{"compound": "the reaction CH3OH* → CH2OH* + H* on Mo(110) precovered with 2.3 (EtCp) per nm²", "system": "1.75 nm² cell", "method": "r2SCAN+rVV10//rev-vdW-DF2", "remark": "the same calculation in rev-vdW-DF2 missed its lab check on clean surfaces' barriers; any barrier to entering the layer is left out", "saddle-point energy with respect to the gaseous reactant [eV]": 0.24}